Al (Fm-3m); PBE; density of states within about 0.2 eV of the Fermi level 0.414 states/eV per atom; mean Fermi velocity 14.51 10⁵ m/s